Calculated properties

TiSi thermal ALD on TiSi(210), Si-terminated (axes b < c < a), dosing TiI₄, then SiHCl₃, then H₂, doses: 10 Pa for 2 s then 100 Pa for 10 s then 100 Pa for 10 s, with 5 s purges / a mean-field microkinetic model on optB88-vdW//rev-vdW-DF2 (worse than guessing on published processes) (remark: this model missed its lab check; some by-products' volatility is assumed; no growth of TiSi, with solid TiCl3 favoured; that may be false, as this functional puts deposition too far uphill; not yet steady) / net Si GPC at 100 °C: -0.0086 atoms/nm² / net Ti GPC at 100 °C: 0.00 atoms/nm²
thermal ALD of TiSi2 on Si-terminated C49-TiSi2(021) (axes a < c < b) from Ti(N(CH3)2)3Cp, then SiH2Cl2, doses: 10 Pa for 2 s then 100 Pa for 10 s, with 5 s purges / a mean-field microkinetic model on rev-vdW-DF2 (worse than guessing on published processes) (remark: this model missed its lab check; the model has no sink for the precursor's carbon, so any that stays limits growth; some by-products' volatility is assumed; no growth of TiSi2, with solid Si3N4 favoured; that may be false, as this functional puts deposition too far uphill) / net Si GPC at 100 °C: 0.00 atoms/nm² / net Ti GPC at 100 °C: 0.00 atoms/nm² / net Si GPC at 200 °C: 0.00 atoms/nm² / net Ti GPC at 200 °C: 0.00 atoms/nm²
thermal ALD of Ti₅Si₃ on Si/Ti-terminated Ti₅Si₃(0001) from Ti(N(CH₃)₂)4, then SiCl₄, then H₂, doses: 10 Pa for 2 s then 100 Pa for 10 s then 100 Pa for 10 s, with 5 s purges / a mean-field microkinetic model on rev-vdW-DF2 (worse than guessing on published processes) (remark: this model missed its lab check; the model has no sink for the precursor's carbon, so any that stays limits growth; some by-products' volatility is assumed; etching; that may be false, as this functional puts deposition too far uphill) / net Si GPC at 300 °C: -0.56 atoms/nm² / net Ti GPC at 300 °C: -0.94 atoms/nm²
thermal ALD of ZrSi2 on Si-terminated ZrSi2(021) (axes c < a < b) from ZrI4, then SiH4, then H2, doses: 10 Pa for 2 s then 100 Pa for 10 s then 100 Pa for 10 s, with 5 s purges / a mean-field microkinetic model on rev-vdW-DF2 (worse than guessing on published processes) (remark: this model missed its lab check; some by-products' volatility is assumed; self-limited growth) / net Si GPC at 300 °C: 0.40 atoms/nm² / net Zr GPC at 300 °C: 0.20 atoms/nm² / net Si GPC at 400 °C: 3.4 atoms/nm² / net Zr GPC at 400 °C: 1.7 atoms/nm²